DFT results

WAs in I41md, tetragonal
functional: WC
N(E) within ~0.2 eV of EF: 0.635 states/eV per atom
⟨vF⟩: 4.084 10⁵ m/s

IrRu in P-6m2, hexagonal
functional: DFT (PBEsol)
N(E) within ~0.2 eV of EF: 0.914 states/eV per atom
⟨vF⟩: 5.298 10⁵ m/s
VRH shear modulus G: 180.3 GPa
polycrystalline Young's modulus (Hill): 465.8 GPa
elastic stiffness c11: 666.5 GPa
elastic stiffness c12: 220.8 GPa

ScPt in Pm-3m, on the lattice of ScRu
functional: DFT (PBEsol)
N(E) within ~0.2 eV of EF: 0.592 states/eV per atom
⟨vF⟩: 7.545 10⁵ m/s
directionally averaged bare plasma frequency: 7.820 eV
orientation-averaged ρλ product: 6.462 10⁻¹⁶ Ω m²

NbSiC2 in P-4m2, tetragonal
functional: rSCAN
N(E) within ~0.2 eV of EF: 0.663 states/eV per atom
⟨vF⟩: 3.356 10⁵ m/s

AuLiGe in P63/mmc, hexagonal
functional: DFT-LDA
N(E) within ~0.2 eV of EF: 0.279 states/eV per atom

Mo3Ti in Cmmm, orthorhombic
functional: DFT (PBE)
N(E) within ~0.2 eV of EF: 0.873 states/eV per atom
⟨vF⟩: 4.556 10⁵ m/s

alpha-WC, +2% biaxial strain in the (0001) plane
functional: DFT (PBEsol)
N(E) within ~0.2 eV of EF: 0.162 states/eV per atom
⟨vF⟩: 5.156 10⁵ m/s
directionally averaged bare plasma frequency: 3.367 eV
bare in-plane plasma frequency ωp,ab: 3.583 eV
c-axis Drude plasma frequency: 2.889 eV
orientation-averaged ρλ product: 23.48 10⁻¹⁶ Ω m²

AlCuAg in P3m1, trigonal
functional: AM05
N(E) within ~0.2 eV of EF: 0.302 states/eV per atom
⟨vF⟩: 9.253 10⁵ m/s

NbAlCO in P3m1, trigonal
functional: AM05
N(E) within ~0.2 eV of EF: 0.205 states/eV per atom
⟨vF⟩: 3.763 10⁵ m/s

CsCl-type AlRh, at 6 GPa
functional: DFT (PBEsol)
N(E) within ~0.2 eV of EF: 0.248 states/eV per atom
⟨vF⟩: 5.935 10⁵ m/s
directionally averaged bare plasma frequency: 4.972 eV
orientation-averaged ρλ product: 16.96 10⁻¹⁶ Ω m²

HgY in Pm-3m, cubic
functional: DFT-LDA
N(E) within ~0.2 eV of EF: 1.211 states/eV per atom
⟨vF⟩: 3.139 10⁵ m/s

D022 Al3Ta
functional: revPBE
N(E) within ~0.2 eV of EF: 0.154 states/eV per atom
⟨vF⟩: 3.503 10⁵ m/s

ZnNaSb in P4/nmm, tetragonal
functional: PW91
N(E) within ~0.2 eV of EF: 0.106 states/eV per atom

WB2 in R-3m, rhombohedral
functional: rev-vdW-DF2
N(E) within ~0.2 eV of EF: 0.302 states/eV per atom

VTa2TiC4 in P4/mmm, tetragonal
functional: DFT (PBE)
N(E) within ~0.2 eV of EF: 0.413 states/eV per atom

hexagonal TiB2, +2.4% uniaxial strain along [1-100]
functional: DFT (PBEsol)
N(E) within ~0.2 eV of EF: 0.122 states/eV per atom
directionally averaged bare plasma frequency: 3.407 eV
orientation-averaged ρλ product: 25.12 10⁻¹⁶ Ω m²
energy difference ΔE with respect to the unstrained lattice: 9.397 meV atom⁻¹
σ_uniaxial (tensile > 0): 14.76 GPa

TaTiC2 in R-3m, rhombohedral
functional: DFT (PBE)
N(E) within ~0.2 eV of EF: 0.302 states/eV per atom
⟨vF⟩: 6.705 10⁵ m/s

AlTi2N MAX phase
functional: DFT-LDA
N(E) within ~0.2 eV of EF: 0.464 states/eV per atom

GaPd2Hf in Fm-3m, cubic, on the lattice of HfPd2Al
functional: DFT (PBEsol)
N(E) within ~0.2 eV of EF: 0.572 states/eV per atom
⟨vF⟩: 4.472 10⁵ m/s

WMoNSi in Pmm2
functional: DFT (r2SCAN)
N(E) within ~0.2 eV of EF: 0.382 states/eV per atom
⟨vF⟩: 3.955 10⁵ m/s
directionally averaged bare plasma frequency: 4.034 eV
orientation-averaged ρλ product: 15.41 10⁻¹⁶ Ω m²

MoSi2-type PdTi2, -1.5% biaxial strain in the (001) plane
functional: revPBE
N(E) within ~0.2 eV of EF: 0.737 states/eV per atom
⟨vF⟩: 3.637 10⁵ m/s
energy difference ΔE with respect to the unstrained lattice: 3.361 meV atom⁻¹
average in-plane normal stress (+ tensile, − compressive): -1.931 GPa

Zr in Fm-3m
functional: DFT (PBE)
N(E) within ~0.2 eV of EF: 1.514 states/eV per atom
⟨vF⟩: 4.793 10⁵ m/s
VRH shear modulus G: 33.01 GPa
polycrystalline Young's modulus (Hill): 88.29 GPa
energy relative to hcp: 39.16 meV atom⁻¹
ν_VRH: 0.337
measured: Zr (P63/mmc): shear modulus 34 GPa (polycrystal), Young's modulus 94 GPa, Poisson's ratio 0.34 (298 K)

Ru2NbTi in P4/mmm, tetragonal
functional: TPSS
N(E) within ~0.2 eV of EF: 0.731 states/eV per atom
⟨vF⟩: 3.535 10⁵ m/s

WTiN in P3m1, trigonal
functional: WC
N(E) within ~0.2 eV of EF: 0.413 states/eV per atom
⟨vF⟩: 5.356 10⁵ m/s